Compound	Symmetry	Theory	IP [eV]
lanthanum diphosphide (10$\bar{2}$) surface	P2$_{1}$/c	r2SCAN+rVV10	4.3